Calculated properties

With r2SCAN on r2SCAN+rVV10 geometries, we obtain for intact adsorbed Ta(NMe2)5 on fluorine-passivated Si(100)-2×1 surface with a single F on every dimer atom (adsorbed at an areal density of 0.85/nm²) (remark: at best metastable, as a reacted form is lower) a ΔVL on adsorption with respect to the adsorbate-free substrate of -1.87 eV.
With r2SCAN on r2SCAN+rVV10 geometries, we obtain for reacted Si2Cl6 (split into Cl5Si2 (on O) and Cl (on Zn)) on hydroxylated wurtzite ZnO(0001) (5.6 bridging OH/nm²) (adsorbed at an areal density of 0.92/nm²) (remark: the slab has an unscreened polarization field; other products may be lower) a ΔVL on adsorption with respect to the adsorbate-free substrate of 1.65 eV.
Calculations on the adsorbed product of the step O-H* + SbI3 → O-SbI2* + HI on (101)-oriented α-cristobalite SiO$_2$ with a single-silanol surface concentration of 4.9 × 10¹⁴ cm⁻² (adsorbed at an areal density of 0.61/nm²) with r2SCAN on r2SCAN+rVV10 geometries (remark: the product may have lower forms) yield a ΔVL on adsorption with respect to the adsorbate-free substrate of 0.03 eV.
Calculations on intact adsorbed Si(OEt)4 on p(2×2) asymmetric-dimer reconstruction of clean Ge(100) (adsorbed at an areal density of 0.78/nm²) with r2SCAN on r2SCAN+rVV10 geometries yield a ΔVL on adsorption with respect to the adsorbate-free substrate of -0.81 eV.
With r2SCAN on r2SCAN+rVV10 geometries, we obtain for intact adsorbed BCl3 on β-Si$_3$N$_4$ (10$\bar{1}$0) with surface densities of 4.5 nm⁻² for NH$_2$ and 4.5 nm⁻² for NH (adsorbed at an areal density of 0.76/nm²) a ΔVL on adsorption with respect to the adsorbate-free substrate of 0.89 eV.
With r2SCAN on r2SCAN+rVV10 geometries, we obtain for intact adsorbed iPrOH on hydroxylated monoclinic HfO2(-111), with 2.3 terminal OH, 2.3 bridging OH and 2.3 H2O per nm² (coverage 0.76 per nm²) a ΔVL on adsorption with respect to the adsorbate-free substrate of -0.50 eV.
With r2SCAN on r2SCAN+rVV10 geometries, we obtain for the adsorbed product of the step O-H* + Ta(NMe2)5 → O-Ta(NMe2)4* + HNMe2 on bixbyite-phase In$_2$O$_3$(111) after hydroxylation, with 3.4 OH/nm² in bridging positions (adsorbed at an areal density of 0.56/nm²) (remark: the product may have lower forms) a ΔVL on adsorption with respect to the adsorbate-free substrate of -0.38 eV.
With r2SCAN on r2SCAN+rVV10 geometries, we obtain for intact adsorbed EtSH on bare GaN(10-10) (coverage 1.01 per nm²) (remark: at best metastable, as a reacted form is lower) a ΔVL on adsorption with respect to the adsorbate-free substrate of -0.96 eV.